Simulation summary

crystal, case, functional, remark, result
elementary step Al(C2H5)3F* → Al(C2H5)2F* + C2H5* on IrAl(110) with mixed Al/Ir termination, -, harmonic transition-state theory on rev-vdW-DF2, this method missed its lab check on barriers; a bond is so stretched that an adsorbate may be little more than its pieces, log₁₀ of the forward rate constant kf (s⁻¹) at 200 °C 12.8; log₁₀ of the forward rate constant kf (s⁻¹) at 300 °C 13.0; log₁₀ of the forward rate constant kf (s⁻¹) at 400 °C 13.1
HF* → F* + H* on Si-terminated TaSi2(10-12), -, harmonic transition-state theory on rev-vdW-DF2, this method missed its lab check on barriers, log₁₀ of the forward rate constant kf (s⁻¹) at 200 °C 10.8; log₁₀ of the forward rate constant kf (s⁻¹) at 300 °C 10.8; log₁₀ of the forward rate constant kf (s⁻¹) at 400 °C 10.9; log10 of the backward rate constant in site⁻¹ s⁻¹ at 300 °C and unit coverages 0.3; log10 of the probability of reaction per surface impingement from the gas at 300 °C -1.2
hydrogen-transfer step H2O2* + Me-amd* → OOH* + HMe-amd* over Cu(111), "HMe-amd: N,N'-dimethylacetamidine, Me-amd: N,N'-dimethylacetamidinate", harmonic transition-state theory on rev-vdW-DF2, this method missed its lab check on barriers; a lower minimum lies just before the saddle, "log10(kf/s⁻¹) at 200 °C, per site at unit coverages 12.1; log10(kf/s⁻¹) at 300 °C, per site at unit coverages 11.8; log10(kf/s⁻¹) at 400 °C, per site at unit coverages 11.5"
the reaction CH3CH2CH3* → CH3CH2CH2* + H* on Si-terminated NiSi2(111), -, harmonic transition-state theory on r²SCAN+rVV10//rev-vdW-DF2, the same calculation in rev-vdW-DF2 missed its lab check on barriers, log₁₀ of the forward rate constant kf (s⁻¹) at 200 °C -2.8; log₁₀ of the forward rate constant kf (s⁻¹) at 300 °C -0.2; log₁₀ of the forward rate constant kf (s⁻¹) at 400 °C 1.6; log10 of the backward rate constant in site⁻¹ s⁻¹ at 300 °C and unit coverages -5.1; log10 of the probability of reaction per surface impingement from the gas at 300 °C -13.1
surface reaction CCHC_ads → CHC_ads + C_ads over Ir(211), -, harmonic transition-state theory on rev-vdW-DF2, this method missed its lab check on barriers, log₁₀ of the forward rate constant kf (s⁻¹) at 200 °C 0.7; log₁₀ of the forward rate constant kf (s⁻¹) at 300 °C 2.9; log₁₀ of the forward rate constant kf (s⁻¹) at 400 °C 4.5; log10 of the backward rate constant in site⁻¹ s⁻¹ at 300 °C and unit coverages -1.5
the reaction Ru(C6H6)(chd)* → Ru(chd)* + C6H6* on Ru(0001) precovered with 7.5 NH per nm², "1.59 nm² cell, chd: 1,3-cyclohexadiene", harmonic transition-state theory on RPBE//rev-vdW-DF2, "the path may rise further; only an estimate, as no saddle converged; may be too fast, as any rise to the separated fragments isn't counted; the reactant is unbound in this method, so this means little", log₁₀ of the forward rate constant kf (s⁻¹) at 200 °C -9.0; log₁₀ of the forward rate constant kf (s⁻¹) at 300 °C -5.2; log₁₀ of the forward rate constant kf (s⁻¹) at 400 °C -2.6
reaction Mo(N(CH3)2)4* → Mo(CH3NCH2)(N(CH3)2)3* + H* on Mo(110) precovered with 4.6 NH per nm², 1.75 nm² of surface per periodic cell, harmonic transition-state theory on rev-vdW-DF2, "this method missed its lab check on clean surfaces' barriers; may be too fast, as any rise to the separated fragments isn't counted", "log₁₀ of the forward rate constant kf (s⁻¹) at 200 °C 10.4; log₁₀ of the forward rate constant kf (s⁻¹) at 300 °C 10.8; log₁₀ of the forward rate constant kf (s⁻¹) at 400 °C 11.2; log10(reaction probability per collision from the gas) at 300 °C, site blocking by the layer ignored 0.0"
the reaction cyclo[CH(SiI3)CHCHCHCH]* → (Cp)* + SiI3* on Si-terminated C49-TiSi2(021) (axes a < c < b), -, harmonic transition-state theory on r²SCAN+rVV10//rev-vdW-DF2, the same calculation in rev-vdW-DF2 missed its lab check on barriers, log₁₀ of the forward rate constant kf (s⁻¹) at 200 °C 1.0; log₁₀ of the forward rate constant kf (s⁻¹) at 300 °C 3.3; log₁₀ of the forward rate constant kf (s⁻¹) at 400 °C 4.9; log10 of the probability of reaction per surface impingement from the gas at 300 °C -3.6
decomposition of surface-bound CH2CHOH to surface-bound CH2COH and hydrogen adatom on Rh(111), -, harmonic transition-state theory on r²SCAN+rVV10//rev-vdW-DF2, the same calculation in rev-vdW-DF2 missed its lab check on barriers; the slab's lower magnetic state isn't used, log₁₀ of the forward rate constant kf (s⁻¹) at 200 °C 10.6; log₁₀ of the forward rate constant kf (s⁻¹) at 300 °C 11.1; log₁₀ of the forward rate constant kf (s⁻¹) at 400 °C 11.5; log10 of the backward rate constant in site⁻¹ s⁻¹ at 300 °C and unit coverages 7.3; log10 of the probability of reaction per surface impingement from the gas at 300 °C 0.0
reaction Ni(acac)* → Ni* + acac* on Al/Ni-terminated NiAl(110), acac: acetylacetonate, harmonic transition-state theory on optB88-vdW//rev-vdW-DF2, the same calculation in rev-vdW-DF2 missed its lab check on barriers, log₁₀ of the forward rate constant kf (s⁻¹) at 200 °C 6.9; log₁₀ of the forward rate constant kf (s⁻¹) at 300 °C 7.9; log₁₀ of the forward rate constant kf (s⁻¹) at 400 °C 8.7; log10 of the backward rate constant in site⁻¹ s⁻¹ at 300 °C and unit coverages 9.3
the reaction TaCp(CO)4* → Ta(cyclo[CCHCHCHCH])(CO)4* + H* on Al-terminated Al3Ta(110), -, harmonic transition-state theory on rev-vdW-DF2, this method missed its lab check on barriers, log₁₀ of the forward rate constant kf (s⁻¹) at 200 °C -1.0; log₁₀ of the forward rate constant kf (s⁻¹) at 300 °C 1.6; log₁₀ of the forward rate constant kf (s⁻¹) at 400 °C 3.4; log10 of the backward rate constant in site⁻¹ s⁻¹ at 300 °C and unit coverages -1.3; log10 of the probability of reaction per surface impingement from the gas at 300 °C -9.6
surface reaction AlH(acac)(ads) → AlH(ads) + acac(ads) on Al/Rh-terminated RhAl(110), acac: acetylacetonate, harmonic transition-state theory on RPBE//rev-vdW-DF2, the saddle has no imaginary mode on a rigid slab; DFT didn't follow the whole path, log₁₀ of the forward rate constant kf (s⁻¹) at 200 °C -21.6; log₁₀ of the forward rate constant kf (s⁻¹) at 300 °C -15.9; log₁₀ of the forward rate constant kf (s⁻¹) at 400 °C -11.8; log10 of the backward rate constant in site⁻¹ s⁻¹ at 300 °C and unit coverages 5.6
SiO* dissociation to O* and Si* on the W(110) surface, -, harmonic transition-state theory on RPBE//rev-vdW-DF2, -, log₁₀ of the forward rate constant kf (s⁻¹) at 200 °C 11.7; log₁₀ of the forward rate constant kf (s⁻¹) at 300 °C 11.9; log₁₀ of the forward rate constant kf (s⁻¹) at 400 °C 12.1; log10 of the backward rate constant in site⁻¹ s⁻¹ at 300 °C and unit coverages 3.0; log10 of the probability of reaction per surface impingement from the gas at 300 °C 0.0
Ru(CH3)Cl(CO)3* → RuCl(CO)3* + CH3* on Al-terminated RuAl(100), -, harmonic transition-state theory on rev-vdW-DF2, "this method missed its lab check on barriers; no saddle, as the path falls straight to the products", log₁₀ of the forward rate constant kf (s⁻¹) at 200 °C 10.2; log₁₀ of the forward rate constant kf (s⁻¹) at 300 °C 10.7; log₁₀ of the forward rate constant kf (s⁻¹) at 400 °C 11.1; log10 of the backward rate constant in site⁻¹ s⁻¹ at 300 °C and unit coverages 1.9
the reaction Ti(CH3CH(CH3)O)3N* → Ti(CH3CH(CH3)O)3* + N* on N/Ti-terminated TiN(100), -, harmonic transition-state theory on optB88-vdW//rev-vdW-DF2, the same calculation in rev-vdW-DF2 missed its lab check on barriers; the saddle has no imaginary mode on a rigid slab, log₁₀ of the forward rate constant kf (s⁻¹) at 200 °C -13.6; log₁₀ of the forward rate constant kf (s⁻¹) at 300 °C -8.9; log₁₀ of the forward rate constant kf (s⁻¹) at 400 °C -5.5
reaction Ru(CH3NC(CH3)NCH2)* → Ru* + CH3NC(CH3)NCH2* on Ru/Si-terminated CsCl-type RuSi(110), -, harmonic transition-state theory on RPBE//rev-vdW-DF2, the saddle is mainly another motion than the bond's breaking, log₁₀ of the forward rate constant kf (s⁻¹) at 200 °C 0.3; log₁₀ of the forward rate constant kf (s⁻¹) at 300 °C 2.7; log₁₀ of the forward rate constant kf (s⁻¹) at 400 °C 4.4; log10 of the backward rate constant in site⁻¹ s⁻¹ at 300 °C and unit coverages 6.0